DFT results

Ba3MgO4 [R-3c] by EV93 => relative permittivity εr (electronic contribution, averaged over directions) 3.994, zero-frequency electronic refractive index (directional average) 1.999, extraordinary minus ordinary refractive index 0.055
YRhPdZn [F-43m] by PBEsol+SOC (remark: doubtful: it includes the strain energy of another functional's geometry) => heat of formation -0.64 eV atom⁻¹
VSe2 [P6_3/mmc], at the lattice parameters of VS2 by rVV10 => lowest zone-center optical phonon frequency (negative if imaginary) 38.55 1/cm
Rb2ZrF4Cl2 [C2/m], on the lattice of Rb2TiF4Cl2 by DFT (PBEsol) => theoretical minimum direct band gap 5.139 eV
BaYSe2F [P4/mmm] by DFT (PBEsol) => mean atomic volume 26.4 A^3/atom
VNbGe4 [C2/m] by PET-OMAD-S (machine-learned potential) (remark: without LO-TO splitting) => highest-frequency Γ mode without LO–TO splitting 254 1/cm
Hf3Fe2Ni [P4/mmm], +2% [100] uniaxial strain by DFT (PBEsol) => mean atomic volume 15.2 A^3/atom
YWN3 [R3c], -3% uniaxial strain along [11-20], other dimensions held by rev-vdW-DF2 => theoretical minimum direct band gap 1.500 eV
CdSiF6 [R-3] by r2SCAN meta-GGA => me* 0.60 m0
AlBP2 [R3m], +2% [0001] uniaxial strain by r2SCAN meta-GGA (remark: without LO-TO splitting) => highest-frequency Γ mode without LO–TO splitting 688 1/cm
ordered MgSb1.25As0.75 [P1] by r2SCAN meta-GGA => me* 0.46 m0
MgCuAl4 [C2/m] by r2SCAN meta-GGA => lowest zone-center optical phonon frequency (negative if imaginary) 66.41 1/cm